With r2SCAN meta-GGA, we obtain for an O atom (bonded to 1 In, 1 Ga and 1 Zn; to 2 In and 1 Ga without the defect; 2.08 Å from the defect) at an O vacancy (charge +2; the missing O was bonded to 2 In, 1 Ga and 1 Zn; nearest metals Zn at 2.2 Å, In at 2.3 Å, In at 2.3 Å, Ga at 2.9 Å and Ga at 3.2 Å) in a-InGaZnO (In:Ga:Zn = 1:3:2) (remark: such values missed their lab check; a learned potential made the glass) a ¹⁷O QCC (C_Q) of 4.74 MHz and an asymmetry parameter η of the electric field gradient tensor of 0.51. Calculations on an O atom (bonded to 3 In and 1 Ga at 1.91 to 2.44 Å) in a-InGaZnO (In:Ga:Zn = 2:3:1) (undefected host, quenched structure no. 8) with r2SCAN with semicore states (remark: such values missed their lab check; a learned potential made the glass) yield a ¹⁷O QCC (C_Q) of 3.07 MHz. With PBE0-D3(BJ) on r2SCAN+rVV10 geometries, we obtain for the reaction B-O + HCl → B-Cl + H-O of one molecule with one B-O bond in borosilicate glass (Si30B8O72 model, Si:B = 15:4) (one site chosen for a low-lying TS, bond length 1.37 Å, attacked B neighbors: 3 O, leaving O neighbors: 1 B + 1 Si, B–O–Si angle: 130°) (remark: barely checked against measurements; the glass is a bond-switching model; probably about 0.2 eV too low, to judge by coupled cluster on molecules; the attacked bond doesn't fully break) a transition state energy ETS (referenced to the free gas and pristine glass) of 0.47 eV and an activation energy Ea from the lowest-energy pre-reaction state at the bond of 0.94 eV. Calculations on the ligand transfer F* + SiBr(CH3)3 → Br* + SiF(CH3)3, which hands Br to a top Ga atom (originally bonded to 3 F and 2 O) on fluorinated β-Ga2O3(010), with 11.6 F per nm² (1.37 nm² cell) with r2SCAN+rVV10 (remark: the ligand ends on another atom; the surface is metastable, as it has a lower form) yield a ZPVE correction to ΔE_rxn (separated products relative to separated reactants) of 0.01 eV. With r2SCAN meta-GGA, we obtain for C trapped at a vacancy of N in MoN (space group Pnma) (C next to 6 Mo, including the vacancy's formation, C taken from CH4 with release of H2, removed N referred to the pure element) (remark: not checked against measurements; the defect's cell may have distorted, which slightly raises its energy) an energy of solution ΔE_sol (ZPE not included) of 2.31 eV and an E_sol (with ZPE) of 1.76 eV. With r2SCAN+rVV10//rev-vdW-DF2, we obtain for Al(CH3) adlayer on the Rh(100) surface (cell cross-section 1.16 nm^2) (remark: not checked against measurements; the surface itself rearranges; a forced packing, past saturation) an average formation energy per adsorbate at a coverage of 13.8 nm⁻², relative to bulk Al and gas-phase CH4 and H2 of -0.42 eV. Calculations on a substitutional La impurity at the Mg site in tetragonal ordered Mg0.5Zn0.5Se (space group P-4m2) (ordered alloy) with r2SCAN+rVV10 with HSE06 band edges (remark: this method missed its lab check) yield a highest stable charge q of 1 e and a q_min (lowest stable charge state) of 0.00 e. With RPBE//rev-vdW-DF2, we obtain for the elementary step Ir(CH2CCH2)(CO)3* → Ir(CO)3* + CH2CCH2* over Ir(111) in the presence of 6.2 preadsorbed CH3C species per nm² (cell cross-section 1.61 nm^2) (remark: an adsorbed state may be short-lived) an Ea from the adsorbed reactant of 0.30 eV. With r2SCAN+rVV10 on rev-vdW-DF2 geometries, we obtain for an ordered monolayer of the thiol C4H10S (R-SH → RS* + ½ H2, R = butyl) on bare TiC(100) (5.36 molecules per nm², 1 per cell) (remark: this kind of calculation missed its lab check; such changes were mostly too negative) a ΔΦ of -2.22 eV. With PBEsol on HSE06 geometries, we obtain for a vacancy of In next to interstitial H in zinc-blende InP (space group F-43m) (charge -1, spin 1/2, about Cs symmetry, nucleus: In with 4 P at 2.55 to 2.57 Å, 2.56 Å from the atom with the most spin) (remark: the isotropic part lacks core polarization) a ¹¹⁵In isotropic hyperfine constant of -72.6 MHz and an axial hyperfine parameter b for indium-115 (with A∥ = a + 2b) of -1.37 MHz. Calculations on an O atom (bonded to 3 In and 1 Ga; 3.65 Å from the defect) at an O vacancy (charge 0; the missing O was bonded to 2 In and 2 Ga; nearest metals Ga at 1.3 Å, In at 1.9 Å, In at 2.2 Å, Ga at 2.6 Å and Ga at 3.6 Å) in a-InGaO (In:Ga = 1:1) with HSE06 on r2SCAN geometries (remark: such values missed their lab check; a learned potential made the glass) yield a ¹⁷O QCC (C_Q) of -3.41 MHz. Calculations on the gas-phase dissociative ionization e⁻ + SiCl3(hmds) → SiCl3 + hmds⁺ (rearranged) + 2 e⁻ (hmds: bis(trimethylsilyl)amido) with r2SCAN-D4//ωB97X-D3(BJ) (remark: not checked against measurements) yield a 0 K thermochemical limit for the reaction of 10.19 eV. With r2SCAN+rVV10//rev-vdW-DF2, we obtain for CH3CCH2 adsorbed on Al/Cu-terminated η2-CuAl (001) (b < c < a axis convention) (remark: the same calculation in rev-vdW-DF2 missed its lab check) an E_f (vs. CH4(g), H2(g)) of 2.83 eV. With HSE06-D3(BJ)//r2SCAN+rVV10 with a ωB97M-V cluster correction, we obtain for the etch step (*N)2(*NH)Si(CH3) + HCl(g) → (*N)2(*NH)SiCl + CH4(g) (HCl replacing CH3) on β-Si3N4(0001) surface with 6.0 NH2 groups and 6.0 NH groups per nm² (supercell cross-section 1.50 nm²) (remark: not checked against measurements) a reaction energy from separated reactants to separated products of -1.27 eV, a relative energy of the adsorbed product state (separated reactants = 0) of -1.41 eV and a desorption energy of the gas-phase product of 0.14 eV. With r2SCAN meta-GGA, we obtain for an extra Cl atom in amorphous W64B20N16 (in one cell, at the highest saddle of the easiest endless path, with nearby atoms W 2.22, W 2.27, W 2.28, W 2.42, W 2.62 Å away) (remark: a learned potential made the glass; no mode is imaginary here, as the unstable one also moves the host) a frequency of the lowest of three localized Cl vibrations with the host held fixed of 281 cm⁻¹, a middle of the three Cl normal-mode frequencies in a rigid host of 354 cm⁻¹ and an ω_max of the three Cl vibrational modes in the frozen-host approximation of 513 cm⁻¹. With r2SCAN + transition-state theory with a kT/h prefactor, we obtain for V_O close to the interface of SiO2 with unstrained Si0.25Ge0.75(001) (5.4 Å into the amorphous SiO2 from interface 1, total charge 0, reaction: Si-Si + H2 → Si-H + H-Si) (remark: one path at one site in one model; may include a change elsewhere in the stack; not checked against measurements) a log10 of the ZPE-corrected forward rate constant in s⁻¹ at 125 °C of -14.4, a log10 of the ZPE-corrected forward rate constant in s⁻¹ at 400 °C of -3.0, a decadic logarithm of the ZPVE-corrected rate constant of the reverse reaction in s⁻¹ at 125 °C of -26.3 and a decadic logarithm of the ZPVE-corrected rate constant of the reverse reaction in s⁻¹ at 400 °C of -10.0.